With r2SCAN, we obtain for a Zn atom (bonded to 4 O; 2.27 Å from the defect) at an O vacancy holding one H (charge +1; as H on metal; the missing O was bonded to 1 Ga and 2 Zn; nearest metals Ga at 1.7 Å, Zn at 2.2 Å, Zn at 2.3 Å, Ga at 3.2 Å and Ga at 3.4 Å) in non-crystalline InGaZnO4 (remark: such values missed their lab check; a learned potential made the glass; the sign means little, as η is near 1) a ⁶⁷Zn quadrupolar coupling constant C_Q of 40.4 MHz and a η_Q of 0.91. With LAK on r²SCAN geometries, we obtain for a Zn atom (bonded to 4 O; 2.44 Å from the defect) at interstitial H (charge -1; as H on metal; nearest metals Zn at 1.8 Å, In at 1.9 Å, Zn at 2.4 Å, In at 3.3 Å and Zn at 3.4 Å) in amorphous phase of In-Ga-Zn-O with 2:1:2 cation stoichiometry (remark: such values missed their lab check; a learned potential made the glass; usually not the lowest form at this charge) a ⁶⁷Zn quadrupolar coupling constant C_Q of 19.1 MHz. Calculations on a Zn atom (bonded to 4 O; 2.61 Å from the defect) at interstitial H (charge -1; as a hydroxyl; nearest metals In at 2.6 Å, Zn at 2.6 Å, In at 2.6 Å, In at 2.6 Å and Zn at 2.7 Å) in amorphous In-Ga-Zn oxide (In:Ga:Zn = 2:1:1) with HSE06 on r²SCAN geometries (remark: such values missed their lab check; a learned potential made the glass; it may ionize in a larger cell; metals trap two of the electrons, and in HSE06 such forms are almost never as stable as charge +1) yield a ⁶⁷Zn quadrupolar coupling constant C_Q of 33.4 MHz. Calculations on a Zn atom (bonded to 4 O at 1.89 to 2.03 Å) in amorphous In-Ga-Zn oxide (In:Ga:Zn = 4:1:1) (defect-free, quenched sample 2) with r²SCAN with semicore states (remark: such values missed their lab check; a learned potential made the glass) yield a ⁶⁷Zn quadrupolar coupling constant C_Q of -21.6 MHz. Calculations on a Zn atom (bonded to 4 O; 3.71 Å from the defect) at an O vacancy holding one H (charge +1; as H on metal; the missing O was bonded to 4 Zn; nearest metals Zn at 1.7 Å, Zn at 2.0 Å, Zn at 2.4 Å, Zn at 2.6 Å and Zn at 3.4 Å) in amorphous In-Zn oxide (In:Zn = 1:3) with HSE06 on r²SCAN geometries (remark: such values missed their lab check; a learned potential made the glass; includes a lasting rearrangement of the glass; the sign means little, as η is near 1) yield a ⁶⁷Zn quadrupolar coupling constant C_Q of 21.0 MHz.